DFT results

Calculations on monoclinic TaWMoS6 [No. 8] ((001) in-plane biaxial strain of +2%) with r²SCAN+D3(BJ) yield a lattice constant a of 12.48 Å, a lattice constant b of 3.295 Å, a lattice constant c of 9.611 Å, a density of 6.388 g/cm³, a mean distance to the nearest neighbour of 2.414 Å and a shortest distance from Ta to its first shell of neighbours of 2.449 Å.
Calculations on orthorhombic GaAl2B2P4N [No. 44] with DFT-r2SCAN yield a lattice constant a of 3.446 Å, a lattice constant b of 17.28 Å, a lattice constant c of 4.956 Å, a density of 3.188 g/cm³ and a mean distance to the nearest neighbour of 1.962 Å.